Q: What does transition-state theory on r2SCAN+rVV10 (no better than guessing on published processes) give for the initial uptake of tricarbonyl(trimethylenemethane)ruthenium with no inhibitor on bare Ru(0001) versus α-cristobalite SiO2(101) with 4.9 NH2 per nm² (precursor at 10 Pa) (remark: this method missed its lab check on sticking probabilities; first steps on ideal surfaces, not a film's selectivity; the limits are for a further step that takes 1 s or no time; the slab has a lower form; this approach missed its lab check on selectivity; uptake on Ru(0001) may be too high; uptake on aminated cristobalite may be too low)?
A: The lower limit of log10 of the uptake rate on Ru(0001) over that on aminated cristobalite (150 °C) is 12.0, the lower limit of log10 of the uptake rate on Ru(0001) over that on aminated cristobalite (250 °C) is 10.6, the lower limit of log10 of the uptake rate on Ru(0001) over that on aminated cristobalite (350 °C) is 9.6, the upper limit of log10 of the uptake rate on Ru(0001) over that on aminated cristobalite (150 °C) is 15.1, the upper limit of log10 of the uptake rate on Ru(0001) over that on aminated cristobalite (250 °C) is 14.7 and the upper limit of log10 of the uptake rate on Ru(0001) over that on aminated cristobalite (350 °C) is 12.9.